Calculated properties

compound, space group, functional, result
Al6MoNb, "P4/mmm, no. 123", r2SCAN, magnetic moment per atom 0.00 Bohr magnetons per atom
AuCuCa2As2, "P-6m2, no. 187", r2SCAN, ω_p 0.66 eV; RMS Fermi velocity 4.82 ×10⁵ m/s; λ × ρ_0 629 ×10⁻¹⁶ Ω m²; smallest intraband plasma frequency 0.23 eV; largest principal plasma frequency 0.79 eV; ρ × λ (best axis) 459 ×10⁻¹⁶ Ω m²